Calculated properties

Task: estimate the HSE06 on r2SCAN geometries result for a Ga atom (bonded to 4 O; 3.13 Å from the defect) at an O vacancy holding one H (charge -1; as H on metal; the missing O was bonded to 1 In, 1 Ga and 2 Zn; nearest metals Ga at 1.9 Å, Zn at 2.1 Å, In at 2.3 Å, Ga at 2.4 Å and Zn at 2.5 Å) in a-InGaZnO4 (cooling rate 270 K/ps) (remark: such values missed their lab check; a learned potential made the glass; metals trap two of the electrons, and in HSE06 such forms are almost never as stable as charge +1; the sign means little, as η is near 1).
Answer: NQCC C_Q for Ga-71 -20.1 MHz